HISS gives Os on Al's site in wurtzite AlN (P63mc) (net spin 0 μB at charge +1 and 1 μB at charge 0) a mass-weighted atomic displacement between the relaxed +1 and 0 charge states of 1.45 amu^½ Å and a largest shift in atomic position between the relaxed +1 and 0 charge states of 0.14 Å.
DD-PBE0 on HSE06 geometries gives a fluorine–vacancy defect pair (F_O–v_O) in zircon (ZrSiO4) (charge 0, spin 1/2, about Cs symmetry, nucleus: O with 1 Si at 1.63 Å and 2 Zr at 2.14 to 2.26 Å, 3.05 Å from the atom with the most spin, mean of 2 alike) (remark: this charge is never the stable one) an a_iso(¹⁷O) of -23.8 MHz, an anisotropic part b of the ¹⁷O hyperfine interaction (A∥ = a_iso + 2b) of -5.39 MHz and a Voronoi spin population of the atom of 0.049 electrons.
HSE06 ΔSCF on r²SCAN geometries predicts that a tin–tantalum defect pair (Sn_Hf–Ta_Hf) in m-HfO2 (charge +1, atom: O with 1 Sn at 2.07 Å, 1 Ta at 2.07 Å and 1 Hf at 2.10 Å, 2.1 Å from the defect) (remark: such values missed their lab check) has an O 1s XPS chemical shift vs. the equivalent site in the defect-free crystal of 0.55 eV and an O 1s XPS chemical shift vs. the mean of all oxygen sites in the defect-free crystal of 0.29 eV.
PBE0-D3(BJ)/SMD//B3LYP-D4 gives H3PO4-induced splitting of Zn(OH)(H2O)2-SeH (ZnSe model cluster) at its Zn–Se bond under aqueous conditions (3 further explicit waters, etchant at 1 mol/L, a path on which the metal first binds the new group) (remark: this method missed its lab check; includes the metal's uptake of water; the metal may hold too few waters) a G(reactant complex) − G(separated reactants) at 25 °C of -49.4 kJ mol⁻¹, a ΔG‡(TS1) vs. separated reactants (Zn–O formation, 25 °C) of -27.7 kJ mol⁻¹, a Gibbs free energy change from the separated reactants to the bond-intact intermediate bearing a new non-water ligand on the metal center at 25 °C of -64.7 kJ mol⁻¹, a free energy of the second transition state (Zn–Se bond breaking) relative to the isolated reactants at 25 °C of -6.9 kJ mol⁻¹ and a Gibbs free energy change from the separated reactants to the product complex at 25 °C of -18.3 kJ mol⁻¹.
optB88-vdW//rev-vdW-DF2 gives the reaction Mo((CH3)3CN)2(N(CH3)2)* → Mo((CH3)3CN)2* + N(CH3)2* on Si-terminated Mo5Si3(110) (remark: the same calculation in rev-vdW-DF2 missed its lab check) an activation barrier relative to the adsorbed reactant of 0.15 eV.
HSE gives Ta_S defect in a free-standing 2H-MoS2 monolayer (remark: such values missed their lab check) a (0/+1) donor level above the valence band of 1.27 eV, a donor ionization energy (0/+1) of 0.95 eV, a (+1/0) charge transition level relative to the vacuum level of -5.10 eV, an acceptor ionization energy (−1/0) of 2.31 eV, a (−1/0) acceptor level below the conduction band of -0.09 eV and a (0/-1) charge transition level relative to the vacuum level of -4.07 eV.
rev-vdW-DF2 gives the reaction AlCl* → Al* + Cl* on Al/Rh-terminated RhAl(110) precovered with 4.9 AlCl per nm² (1.01 nm² cell) (remark: this method missed its lab check on clean surfaces' barriers; the barrier may be too high, as the path starts above the reactants' lowest state) an activation barrier relative to the adsorbed reactant of 1.80 eV and a transition-state energy relative to that on the clean surface, both referenced to the gas phase of 0.99 eV.
rev-vdW-DF2 gives an ordered monolayer of the carboxylic acid C5H10O2 (R-COOH → RCOO* + ½ H2, R = butyl) on unfunctionalized TiC(100) (4.29 molecules per nm², 2 per cell) (remark: this kind of calculation missed its lab check; such changes were mostly too negative) an overlayer-induced change in work function ΔW of -0.38 eV.
r²SCAN predicts that chlorine at an interstitial site (Cl_i) in IrO2 (P42/mnm, No. 136) (most stable site, Cl takes a site of O and pushes that atom out, Cl next to 3 Ir and 2 O, host O displaced off the lattice sites) (remark: rough, from a coarse k-mesh) has an Ω_rel of 17.2 Å^3.
r²SCAN+rVV10 predicts that a single O adatom on bare InAs(110) has a shortest distance to an As atom at the most stable adsorption site of 1.77 Å, a height h at the preferred adsorption site, above the top atom of the clean surface of 0.31 Å, a Bader charge in the ground-state adsorption site of -1.19 e and an abs(μ_spin) on the adatom (Hirshfeld, lowest site) of 0.00 Bohr magnetons.
r²SCAN+rVV10 gives TiO2 (anatase, 16 f.u.) with Nd on 1 of the Ti sites and 1 H in interstitial positions (lowest arrangement found, stress-free, space group Pm) (remark: not checked against measurements) an avg. bond distance for Ti of 1.939 Å, an effective CN of Ti atoms of 5.7, an avg. bond distance for Nd of 2.296 Å, an effective CN of Nd atoms of 5.9, an avg. bond distance for H of 0.971 Å and an effective CN of H atoms of 1.
LC-ωPBE-D3(BJ)/SMD//B3LYP-D4 predicts that the aqueous cleavage of the Ge-O bond of Ge(OH)F2-OSiH3 (a cluster model of SiGe's oxide) by water (3 further explicit waters, in pure water, associative path) (remark: this method missed its lab check) has a G(reactant complex) − G(separated reactants) at 25 °C of 17.0 kJ mol⁻¹, a free energy of intermediate 1 (adduct) at 25 °C with respect to the separated reactants of -7.8 kJ mol⁻¹, a Gibbs free energy of TS2 (Ge–O bond formation) relative to the separated reactants at 25 °C of 7.9 kJ mol⁻¹, a G_rel of intermediate 2 (adduct, 25 °C, reference: reactants at infinite separation) of -0.5 kJ mol⁻¹, a free energy of adduct intermediate IM3 with respect to the isolated reactants at 25 °C of 17.5 kJ mol⁻¹ and a G(INT4, adduct) − G(separated reactants) at 25 °C of 12.4 kJ mol⁻¹.